At the PBE level, Hf2SiGeO8 (Cm) (remark: doubtful: the cell and its end members may not have kept one structure) shows an enthalpy of mixing ΔH_mix from the Ima2 end members HfSiO₄ and HfGeO₄ of 0.990 meV/atom.